DFT results

Compound & Case & Method & Remark & Result \\
\hline
single O2 molecule in an interstitial position in amorphous 1:1 Ga-Zn oxide & mean over near-void sites & HSE06 (relaxed in HSE06) & a learned potential made the glass; not checked against measurements; it may sooner change its charge at most sites; a lower hop is often missed; one hop doesn't show how mobile it is & lowest single-hop barrier (charge 0, O2 moves to another place) 1.26 eV \\
oxygen vacancy in amorphous indium–hafnium–zinc oxide (In:Hf:Zn atomic ratio 3:1:2) & averaged over sites & HSE06 (relaxed in HSE06) & a learned potential made the glass; not checked against measurements & lowest single-hop barrier (charge +2, the vacancy moves) 0.54 eV \\
Cl_O defect in melt-quenched amorphous InGaZnO4 (quench rate: 3 K/ps) & averaged over sites & DD-PBE0 & a learned potential made the glass; not checked against measurements; a lower hop is often missed; one hop doesn't show how mobile it is; the sites that gave a value needn't be typical & lowest single-hop barrier (charge +1, Cl moves to another place) 2.20 eV \\
single N2 molecule in an interstitial position in amorphous 1:1 In-Zn oxide & mean over near-void sites & HSE06 (relaxed in HSE06) & a learned potential made the glass; not checked against measurements; a lower hop is often missed; one hop doesn't show how mobile it is & lowest single-hop barrier (charge 0, N2 moves to another place) 1.60 eV \\
fluorine interstitial defect in a-In-Ga-O, In/Ga = 1/1 & averaged over sites & HISS & a learned potential made the glass; not checked against measurements; a lower hop is often missed; one hop doesn't show how mobile it is & lowest single-hop barrier (charge -1, F moves to another place) 1.06 eV \\
H_i in a-In-W-Zn-O (In:W:Zn = 3:1:2) & mean over 5 sites with 1×In + 1×Zn around each & HSE & a learned potential made the glass; not checked against measurements & lowest single-hop barrier (charge -1, from H on metal to a hydroxyl) 1.02 eV \\
hydrogen interstitial defect in a-In-Ti-O, In/Ti = 5/1 & averaged over sites & HISS & a learned potential made the glass; not checked against measurements; only 6 of 18 sites gave a value & lowest single-hop barrier (charge -1, from H on metal to a hydroxyl) 1.17 eV \\
substitutional F on the O site in amorphous Ga-Zn-O (Ga:Zn = 2:1) & averaged over sites & DD-PBE0 & a learned potential made the glass; not checked against measurements; a lower hop is often missed; one hop doesn't show how mobile it is & lowest single-hop barrier (charge +1, F moves to another place) 1.60 eV \\
O_i in a-In-Ga-Zn-O (In:Ga:Zn = 1:3:2) & averaged over sites & DD-PBE0 & a learned potential made the glass; not checked against measurements; it may sooner change its charge at some sites; a lower hop is often missed & lowest single-hop barrier (charge -2, the spare oxide ion moves on) 0.96 eV \\
oxygen vacancy in amorphous indium–aluminum oxide (In:Al atomic ratio 2:1) & averaged over sites & r²SCAN & a learned potential made the glass; not checked against measurements & lowest single-hop barrier (charge +2, the vacancy moves) 0.57 eV \\
Cl on O's site in amorphous In-Ga oxide (In:Ga = 2:1) & mean over sites & DD-PBE0 & a learned potential made the glass; not checked against measurements; a lower hop is often missed; one hop doesn't show how mobile it is & lowest single-hop barrier (charge +1, Cl moves to another place) 1.64 eV \\
an O vacancy in amorphous In-Mg oxide (In:Mg = 5:1) & mean over sites & DD-PBE0 & a learned potential made the glass; not checked against measurements; only 6 of 24 sites gave a value; in r2SCAN it would probably ionise first at most sites; a larger cell would probably lower r2SCAN's barrier at most sites & lowest single-hop barrier (charge 0, the vacancy moves) 1.60 eV \\
Cl occupying the oxygen site in amorphous 2:3:1 In-Ga-Zn oxide & averaged over sites & DD-PBE0 & a learned potential made the glass; not checked against measurements; a lower hop is often missed; one hop doesn't show how mobile it is; the sites that gave a value needn't be typical & lowest single-hop barrier (charge +1, Cl moves to another place) 1.29 eV \\
an O vacancy in amorphous In-W oxide (In:W = 5:1) & mean over sites & HISS & a learned potential made the glass; not checked against measurements; only 12 of 24 sites gave a value; in r2SCAN it would probably ionise first at most sites; a larger cell would probably lower r2SCAN's barrier at some sites & lowest single-hop barrier (charge 0, the vacancy moves) 1.69 eV \\
hydrogen interstitial defect in a-Ga-Sn-O, Ga/Sn = 1/1 & averaged over sites & HSE06 (relaxed in HSE06) & a learned potential made the glass; not checked against measurements; only 5 of 12 sites gave a value & lowest single-hop barrier (charge -1, from H on metal to a hydroxyl) 0.61 eV \\
oxygen vacancy in amorphous indium–gallium–tin oxide (In:Ga:Sn atomic ratio 4:1:1) & averaged over 4 sites whose O site has 3 In and 1 Ga neighbours & HSE & a learned potential made the glass; not checked against measurements & lowest single-hop barrier (charge +2, the vacancy moves) 0.54 eV \\